Simulation summary

gamma titanium aluminide, copper on the aluminum site (CuAl), 1-in-16 replacement / PBEsol / energy of substitution: 0.68 eV